Simulation summary

[SevenNet-0 (machine-learned potential)] Y6As5S in C2/m, neutral Y vacancy (VY) (site 1 of 2), 36-atom cell, from the pure elements: formation enthalpy = 3.8 eV
[PBEsol+U] NiF2 in Cmmm, Cu substituting for Ni, 1 in 8: net spin magnetisation per cell = 1 μ_B, maximum spin magnetic moment on a single atom = 1.760 μ_B
[r2SCAN meta-GGA] Zr6CuBi2 in P31m: near-Fermi-level density of states (DOS, window half-width ≈ 0.4 eV) = 0.748 states/eV per atom
[DFT (PBEsol)] Ti2Co3Ge in P63/mmc, (10-10) face, 4.2 Å film: calculated bandgap energy = 0.0 eV
[r2SCAN meta-GGA] Ta4IrRhNi16 in P-1: enthalpy of formation = -0.2 eV atom⁻¹
[HSE06 hybrid DFT] Sr3Ga4 in Immm, (100) face, 10.7 Å film: calculated bandgap energy = 0.0 eV
[r2SCAN meta-GGA] CaCu2Ga3 in P6/mmm, neutral Ga on the Cu site (GaCu), 36-atom cell, from the pure elements: formation enthalpy = 0.6 eV
[r2SCAN meta-GGA] CuAlSTe in Cc: Debye temperature from elastic wave velocities = 311.2 K